Simulation summary

According to DFT (PBEsol), Sc6Zn6SnPb2 (space group C2/m) (external pressure of 9 GPa) has an atomic volume of 17.3 Å3/atom.
According to SCAN+rVV10, Be3Zn3SeTe5 (space group P3m1) has an atomic volume of 24.2 Å3/atom.